Within DFT (r2SCAN), the (111) surface of ScIrAl (Pnma) is found to have an E_surf of 1.78 J m-2.